Crystal  Space group  Case  Theory  Remark  Net magnetic moment [μB per atom]
MnFe  P-3m1  (10-10) surface, 6.3 Å film  PBEsol  doubtful  0.2
Nb3Co2RuSi3  Amm2, No. 38  -  PBEsol  -  0.1
Mg3Tb  Fm-3m  -  r2SCAN  -  1.5
FeCuO  P4/nmm, No. 129  (100) facet, 11.3 Å thin film  PBEsol  not the ground state  1.1
MnTa2F12  P-1, No. 2  ultrathin sheet, 2 monolayers  LDA  -  0.3
TiMnO4  I-4m2, No. 119  (100) facet, 7.4 Å thin film  HSE06  -  0.5
Cr2Ga2Se3S3  Cm, No. 8  -  PBE0-1/3  -  0.6
Mn2IrCo2NiGa2  P-4m2, No. 115  -  r2SCAN  -  1.2
USbS  P4/nmm, No. 129  -  LDA  -  0.8
WC-type vanadium monocarbide  -  -  optB88-vdW  -  0.3
Cs2MoOCl5  I4mm, No. 107  (100) facet, 7.2 Å thin film  r2SCAN  -  0.1
HfIrCoAl  F-43m, No. 216  -  LDA  -  0.2